Calculated properties

- C2Hf4N3Ti (Cm, no. 8): DFT-r2SCAN density of states within about 0.4 eV of the Fermi level 0.245 states/eV per atom